Calculated properties

C15 YbIr$_{2}$, calcium replacing ytterbium, 1 out of 8
functional: DFT (PBEsol)
substitutional energy: 0.65 eV